GaPtLi2 (F-43m) by r²SCAN → interband contribution to ε_2 at 0.5 eV 12, interband contribution to ε_2 at 0.75 eV 19, interband contribution to ε_2 at 1 eV 36, interband contribution to ε_2 at 1.25 eV 28, interband contribution to ε_2 at 1.5 eV 16, interband contribution to ε_2 at 2 eV 5.0
CeLa2Tl3Se6 (C2/m) by r²SCAN+rVV10 → energy above hull (E_hull) 0.0 meV atom⁻¹, cohesive energy per atom 4.63 eV atom⁻¹, D_calc 6.62 g/cc, energy of formation including the spin-orbit interaction -1.584 eV atom⁻¹
Rh12Ca2Ge7 (P-6) by r²SCAN → resistivity × MFP, worst axis 39.8 ×10⁻¹⁶ Ω m²
ordered MgSn0.5Si0.5P2 (I-4) by r²SCAN → calculated derivative of the smallest direct gap with respect to ln V 1.73 eV, bulk modulus B 70.2 GPa
TcThAsN (P4/nmm) by r²SCAN → resistivity × MFP, worst axis 943 ×10⁻¹⁶ Ω m², spin polarization of the current -6 %
Na2MnSn2S6 (C2/m) by r²SCAN shifted to the HSE06 gap → calculated onset energy in excess of the band gap E_g 0.18 eV, absorption threshold for vertical transitions at α = 10 μm⁻¹ 3.78 eV, direct optical absorption coefficient α at λ = 589 nm 1.8 per μm, theoretical maximum power conversion efficiency of a 0.5 μm thick solar cell from direct absorption 19.1 %
Al2Ag (P4/nmm) by r²SCAN → mean net atomic charge of Ag from Bader analysis -0.43 e, mean net atomic charge of Al from Bader analysis 0.22 e
Al4CuPd3Y2 (P-4m2) by r²SCAN → Y 4d PDOS per atom integrated over occupied states 1.9, Y 4d-band center vs. E_F (occupied states) -2.21 eV, Pd 4d PDOS per atom integrated over occupied states 9.3, Pd 4d-band center vs. E_F (occupied states) -3.86 eV, Cu 3d PDOS per atom integrated over occupied states 9.7, Cu 3d-band center vs. E_F (occupied states) -3.40 eV
HgPbF4 (I4/mcm) by r²SCAN → energy above hull (E_hull) 2 meV atom⁻¹, cohesive energy per atom 3.22 eV atom⁻¹, D_calc 8.44 g/cc, energy of formation including the spin-orbit interaction -2.014 eV atom⁻¹
Ga4Ir2La3 (C2/m) by r²SCAN → La 5d PDOS per atom integrated over occupied states 2.1, La 5d-band center vs. E_F (occupied states) -2.51 eV, La 4f PDOS per atom integrated over occupied states 0.2, La 4f-band center vs. E_F (occupied states) -1.57 eV, Ir 5d PDOS per atom integrated over occupied states 8.0, Ir 5d-band center vs. E_F (occupied states) -2.38 eV
YbPdGa (Pnma) by r²SCAN → ΔE_f -0.87 eV atom⁻¹
Rh3NdSi2 (Imma) by r²SCAN → ⟨V_Bader⟩(Nd) 18.6 Å³, ⟨V_Bader⟩(Rh) 18.3 Å³, ⟨V_Bader⟩(Si) 11.7 Å³